r2SCAN gives Hf2VNi9 [P4/mmm] a calculated energy gap of 0.00 eV.